Computed values

Q: What does r2SCAN give for Ga$_2$Al$_2$As$_3$Sb (space group Cmm2) (+2% uniaxial strain parallel to [010]) (remark: without LO-TO splitting)?
A: The top zone-centre optical mode is 358 cm^-1.

Task: estimate the PET-OMat-S (machine-learned potential) result for Ba$_2$VSbO$_6$ (space group Fm$\bar{3}$m) (remark: without LO-TO splitting).
Answer: top zone-centre optical mode 735 cm^-1

Task: estimate the HSE06+D3 result for ZrAs$_2$O$_6$F$_2$ (space group P$\bar{3}$m1) (under 2 GPa) (remark: without LO-TO splitting).
Answer: top zone-centre optical mode 1053 cm^-1

Task: estimate the PBEsol result for In$_6$N$_5$As (space group P31m) (remark: without LO-TO splitting).
Answer: top zone-centre optical mode 554 cm^-1

Task: estimate the r2SCAN result for IGZO (space group R3m) (-0.75% uniaxial strain parallel to [1$\bar{1}$00]) (remark: without LO-TO splitting).
Answer: top zone-centre optical mode 648 cm^-1

Q: What does HSE06 give for HfTi$_2$Re (space group Immm) (remark: without LO-TO splitting)?
A: The top zone-centre optical mode is 292 cm^-1.

Task: estimate the PBEsol result for CdZn$_3$S$_3$Te (space group P3m1) (under 1 GPa) (remark: without LO-TO splitting).
Answer: top zone-centre optical mode 338 cm^-1

Q: What does vdW-DF2 give for TiCu$_2$Al (space group Fm$\bar{3}$m) (-3% uniaxial strain parallel to [110]) (remark: without LO-TO splitting)?
A: The top zone-centre optical mode is 271 cm^-1.